DFT results

According to HSE03, the (100) facet of yttrium niobate (YNbO4) (#4) (15.3 Å slab) has an IP of 7.7 eV.